Computed values

According to r2SCAN meta-GGA, a (01-18)-oriented LaSm2Th4N7 surface (R-3m) has an E_vac − EF of 2.27 eV.